Computed values

With PBEsol, we obtain for a (100) slab of CdZn4Se4Te (space group I-4m2) (6.2 Å thin film) a γ_surf of 0.40 J/m².

With HSE12, we obtain for a (110) slab of IrRhZnGa (space group F-43m) (8.5 Å thin film) (remark: doubtful: it includes the strain energy of another functional's geometry) a γ_surf of 2.08 J/m².

With PET-OMat-S (machine-learned potential), we obtain for a (100) slab of VRuGa (space group I4mm) (10.5 Å thin film) a γ_surf of 2.26 J/m².

With r2SCAN, we obtain for a (11-20) slab of CsLuTe2 (space group R-3m) (8.8 Å thin film) a γ_surf of 0.36 J/m².